First-principles data

monoclinic HfO2(001) film on an amorphous SiO2 substrate, Hf atom (bonded to 6 O at 2.10 to 2.60 Å and 1 Hf at 3.56 Å; 1.8 Å from the defect's centre; 6.4 Å into the monoclinic HfO2 from the other interface) at an O vacancy (charge -2; 5.9 Å into the monoclinic HfO2 from the interface) in a stack / r²SCAN ΔSCF on HSE06 geometries (remark: atoms' shifts narrowly missed their lab check; one small model of the interface; the frozen core made Hf's shifts 21% too large in test molecules) / Hf 4f core-level shift relative to the same atom in the defect-free structure -1.94 eV
amorphous HfO2 on amorphous InGa3Zn2O8, Hf atom (bonded to 7 O at 2.00 to 2.44 Å; 3.0 Å from the defect's centre; 3.1 Å into the amorphous HfO2 from the interface) at an O vacancy (charge +2; 1.1 Å into the amorphous HfO2 from the interface) in a stack / PBEsol ΔSCF on HSE06 geometries (remark: atoms' shifts narrowly missed their lab check; one small model of the interface; includes a wider rearrangement of the stack; the frozen core made Hf's shifts 21% too large in test molecules) / Hf 4f core-level shift relative to the same atom in the defect-free structure 0.46 eV / Hf 4f ΔBE, initial-state part (with defect minus without, same atom) 0.49 eV / final-state contribution to the Hf 4f core-level shift relative to the same atom without the defect -0.03 eV